First-principles data

Formula & Symmetry & System & Functional & ⁷⁵As nuclear quadrupole coupling constant [MHz] & Site spin magnetisation (Voronoi-cell integration) [electrons] \\
\hline
zincblende gallium monoarsenide & F-43m & As$_{Ga}$–V$_{Ga}$, charge -2, spin 1/2, about Cs symmetry, nucleus: As with 3 Ga at 2.47 to 2.51 Å and 1 As at 2.54 Å, 4.19 Å from the atom with the most spin, mean of 2 alike & r2SCAN on HSE06 geometries & 113 & 0.148 \\
4H-SiC & P63mc & As on Si's site next to Ti on Si's site, 4H polytype, charge 0, spin 1/2, on the hexagonal site of Si and the quasi-cubic site of Si, about Cs symmetry, nucleus: As with 4 C at 1.89 to 1.94 Å, part of the defect, 3.2 Å from the atom with the most spin & r2SCAN on HSE06 geometries & -32.0 & 0.033 \\